Computed values

* C$_{19}$H$_{13}$BrO$_{3}$S (P$\bar{1}$): r²SCAN+rVV10 energy of formation -0.11 eV per atom
* YScS3 (Pnma): r2SCAN meta-GGA energy of formation -2.25 eV per atom
* AgMgZnF$_{6}$ (C2/c): r2SCAN meta-GGA energy of formation -2.54 eV per atom
* CaNiCrO(PO$_{4}$)$_{2}$ (Pnma): r²SCAN+U energy of formation -2.49 eV per atom
* K$_{2}$U$_{2}$ZrSe$_{6}$ (C2/m): r²SCAN+rVV10 energy of formation -1.61 eV per atom
* ScZr$_{6}$Fe$_{2}$ (C2/m): r2SCAN meta-GGA energy of formation 0.02 eV per atom
* Sr$_{2}$Ni$_{3}$RhSn$_{4}$ (P$\bar{4}$m2): r2SCAN meta-GGA energy of formation -0.46 eV per atom
* La$_{2}$OTe$_{2}$ (Ibam): r²SCAN+rVV10 energy of formation -2.57 eV per atom
* CaCeF6 (Fm-3m): r2SCAN meta-GGA energy of formation -4.03 eV per atom
* Mg$_{5}$NiPd$_{2}$In$_{2}$ (P4/mbm): r2SCAN meta-GGA energy of formation -0.30 eV per atom
* Cs$_{2}$GeH$_{4}$ (P2$_{1}$/m): r²SCAN+rVV10 energy of formation -0.17 eV per atom
* titanium diphosphide (TiP$_{2}$) (I4/mcm): r2SCAN meta-GGA energy of formation -0.85 eV per atom